Simulation summary

formula  symmetry  functional  result
triclinic BiSb₃O₆  P1̄, no. 2  r2SCAN+rVV10  lowest optical vibration at Γ 31 cm⁻¹; highest vibration at Γ, with the longitudinal shift 696 cm⁻¹
NaSrB5O9  P1  r2SCAN+rVV10  lowest optical vibration at Γ 72 cm⁻¹; highest vibration at Γ, with the longitudinal shift 1501 cm⁻¹
Cs2BiCl3F2  Cmcm  r2SCAN+rVV10  lowest optical vibration at Γ 18 cm⁻¹; highest vibration at Γ, with the longitudinal shift 389 cm⁻¹
titania-II  -  r2SCAN+rVV10  lowest optical vibration at Γ 153 cm⁻¹; highest vibration at Γ, with the longitudinal shift 858 cm⁻¹
orthorhombic KSbTe₂  Fdd2, no. 43  r2SCAN+rVV10  lowest optical vibration at Γ 28 cm⁻¹; highest vibration at Γ, with the longitudinal shift 174 cm⁻¹
rhombohedral Bi₂SeS₂  R3̄m, no. 166  r2SCAN+rVV10  lowest optical vibration at Γ 42 cm⁻¹; highest vibration at Γ, with the longitudinal shift 260 cm⁻¹; mean frequency of the polar vibrations 85 cm⁻¹
monoclinic PbGeBr₂Cl₂  Pm, no. 6  r2SCAN+rVV10  lowest optical vibration at Γ 33 cm⁻¹; highest vibration at Γ, with the longitudinal shift 271 cm⁻¹; total width of the hyperbolic ranges 165 cm⁻¹; lowest polar vibration 43 cm⁻¹
ThNF  R-3m  r2SCAN+D4  lowest optical vibration at Γ 100 cm⁻¹; highest vibration at Γ, with the longitudinal shift 631 cm⁻¹; least principal static permittivity 15.65
Li2AgAs  Cmcm  r2SCAN+rVV10  lowest optical vibration at Γ 33 cm⁻¹; highest vibration at Γ, with the longitudinal shift 392 cm⁻¹
rhombohedral SrSb₂S₄  R3̄m, no. 166  r2SCAN+rVV10  lowest optical vibration at Γ 30 cm⁻¹; highest vibration at Γ, with the longitudinal shift 298 cm⁻¹; mean frequency of the polar vibrations 57 cm⁻¹
rhombohedral CsPt₂Se₃  R3̄m, no. 166  r2SCAN+rVV10  lowest optical vibration at Γ 40 cm⁻¹; highest vibration at Γ, with the longitudinal shift 231 cm⁻¹
trigonal TlGeSbTe₃  P3m1, no. 156  r2SCAN+rVV10  lowest optical vibration at Γ 43 cm⁻¹; highest vibration at Γ, with the longitudinal shift 167 cm⁻¹
tetragonal lanthanum oxybromide  P4/nmm, no. 129  r2SCAN+D4  lowest optical vibration at Γ 93 cm⁻¹; highest vibration at Γ, with the longitudinal shift 529 cm⁻¹; least principal static permittivity 11.12
triclinic KNaLuF₅  P1̄, no. 2  r2SCAN+rVV10  lowest optical vibration at Γ 62 cm⁻¹; highest vibration at Γ, with the longitudinal shift 488 cm⁻¹
trigonal NaTlRe₂O₈  P3̄m1, no. 164  r2SCAN+rVV10  lowest optical vibration at Γ 26 cm⁻¹; highest vibration at Γ, with the longitudinal shift 1014 cm⁻¹
trigonal YCuTe₂  P3m1, no. 156  r2SCAN+rVV10  lowest optical vibration at Γ 71 cm⁻¹; top vibration frequency 205 cm⁻¹
orthorhombic lithium tetrafluoroberyllate  Ama2, no. 40  r2SCAN+rVV10  lowest optical vibration at Γ 71 cm⁻¹; highest vibration at Γ, with the longitudinal shift 931 cm⁻¹
rhombohedral LiMgNiBe₃  R3m, no. 160  r²SCAN  lowest optical vibration at Γ 244 cm⁻¹; highest vibration at Γ, without the longitudinal shift 595 cm⁻¹
ThNI  P4/nmm  r2SCAN+rVV10  lowest optical vibration at Γ 63 cm⁻¹; highest vibration at Γ, with the longitudinal shift 619 cm⁻¹; lowest polar vibration 63 cm⁻¹; static birefringence 2.02
orthorhombic Zn(OH)Br  Pna2₁, no. 33  r2SCAN+rVV10  lowest optical vibration at Γ 44 cm⁻¹; highest vibration at Γ, with the longitudinal shift 3749 cm⁻¹; mean frequency of the polar vibrations 132 cm⁻¹
orthorhombic lithium metaphosphate  Ama2, no. 40  r2SCAN+rVV10  lowest optical vibration at Γ -32 cm⁻¹; highest vibration at Γ, with the longitudinal shift 1343 cm⁻¹
Te2SeO7  P-1  r2SCAN+D4  lowest optical vibration at Γ 62 cm⁻¹; highest vibration at Γ, with the longitudinal shift 1019 cm⁻¹; least principal static permittivity 7.31
KBeBO3  P63/m  r2SCAN+rVV10  lowest optical vibration at Γ 17 cm⁻¹; highest vibration at Γ, with the longitudinal shift 1431 cm⁻¹
trigonal Li₂PtN₂  P3̄m1, no. 164  r2SCAN+rVV10  lowest optical vibration at Γ 351 cm⁻¹; highest vibration at Γ, with the longitudinal shift 676 cm⁻¹